Calculated properties

Calculations on O vacancy in amorphous In–Ga–Zn–O with a cation ratio In:Ga:Zn of 1:1:2 (162-atom supercell, sample 6) with HISS + transition-state theory with r²SCAN prefactors (remark: a learned potential made the glass; not checked against measurements) yield a log₁₀ Dq (cm² s⁻¹), q = +2, at 100 °C of -17.7, a log₁₀ Dq (cm² s⁻¹), q = +2, at 200 °C of -14.1, a log₁₀ Dq (cm² s⁻¹), q = +2, at 300 °C of -11.8 and a log₁₀ Dq (cm² s⁻¹), q = +2, at 400 °C of -10.2.

With DD-r²SCAN, we obtain for hafnium-site scandium in monoclinic hafnium oxide (P2₁/c) (spin-polarized, total moment 2 μB at charge state +1 and 1 μB at charge state 0) (remark: the same atoms are lower as another defect; from an extrapolated curve; such values missed their lab check) a ΔE_rel at q = +1, initial geometry q = 0 of 1.13 eV and a Huang–Rhys factor on the q = +1 potential energy surface, starting from the q = 0 structure of 32.

Calculations on the gas-phase addition MoO2I2 + Si2H6 → Mo(SiH3O)2I2 with PW6B95-D3(BJ)//ωB97X-D3(BJ) (remark: not checked against measurements) yield a heat of reaction ΔH at 298 K of -186.0 kJ/mol.

Calculations on a surface Al atom (bonded to 3 O, and to Cl of the adsorbate; 0.4 Å above the adsorbate-free surface's top heavy atom; one of 3 alike) beside intact adsorbed TiCl4 on clean (0001) face of Al₂O₃ in the alpha phase (0.73 nm⁻² coverage) with r²SCAN ΔSCF on r²SCAN+rVV10 geometries (remark: its lab check passed, but had no case like this; partly dissociated, with a bond stretched by over 18%; its calibration, in a metal, may not carry over) yield a binding energy Eb of the aluminum 2p3/2 level with respect to the vacuum level of the surface without adsorbates (calibrated to one measured line) of 79.06 eV.

Calculations on the solution-phase reaction C₂H₅NO₂ + [Hf(OH)₆]²⁻ → H₂O + [Hf(C₂H₄NO₂)(OH)₅]²⁻ (solvent: water) (ligand, in any protonation state: glycinate) with DLPNO-CCSD(T)/CBS//B3LYP-D4 plus ωB97M-V/SMD solvation with no outer waters (remark: not checked against measurements, and ωB97M-V/SMD's mean absolute error on binding constants is 8.1 log units) yield a log_10 K (25 °C) of 4.3.

With HISS, we obtain for a carbon-vacancy complex (C(Si)–Va(Si)) in diamond cubic silicon (spin-polarized, total moment 0 μB at charge state 0 and 1 μB at charge state -1) (remark: the spin is unsure; may be a broken-symmetry spin state; from an extrapolated curve; such barriers missed their lab check, and real ones can be far lower) an electron capture barrier Eb (classical, CCD, initial charge state q = 0) of 0.28 eV and a hole capture barrier Eb (classical, CCD, initial charge state q = -1) of 1.15 eV.

With transition-state theory on r²SCAN+rVV10, we obtain for WF6 adsorbed on a full inhibitor layer of (dimethylamino)trimethylsilane (bound by SiMe3(NMe2) + H* → SiC3H9* + C2H7N; 2.8 per nm²) on amorphous SiO2 with 4.1 OH per nm² (1.45 nm² cell, gas at 10 Pa) (remark: not checked against measurements; one patch of a glass that a learned potential made; the slab has a lower form; with estimated vibrations) a log10 θ_mol,eq (fractional, non-reactive) at 400 °C of -9.9.

With rev-vdW-DF2, we obtain for an ordered monolayer of the thiol C12H10S (R-SH → RS* + H*, R = biphenyl-4-yl, H* on a surface anion) on clean Cu₂O(111) surface (molecular coverage 3.23 nm⁻², 1 per periodic cell) (remark: this kind of calculation missed its lab check; such changes were mostly too negative; a non-stoichiometric surface may be more stable; includes a rearrangement of the surface) a WF shift vs. uncoated substrate (flat-band vacuum-level step) of -1.23 eV.